{"compound": "reaction Mo((CH3)3CN)2(N(CH3)2)(NH2)* + H* → Mo((CH3)3CN)2(NH2)* + HN(CH3)2* on Mo/N-terminated β-Mo2N(001)", "method": "rev-vdW-DF2", "remark": "the program warned about an electronic state; the saddle is only one stage's, and another may be higher; DFT didn't follow the whole path", "dTS(Mo-N), breaking bond [Å]": 2.31, "length of the forming N-H bond in the transition state [Å]": 1.34, "modulus of the imaginary harmonic frequency of the transition structure on a rigid slab [cm⁻¹]": 1035, "net Bader charge on the adsorbate in the activated complex [e]": -1.16, "ΔE_ZPE‡ for the forward reaction [eV]": 0.05}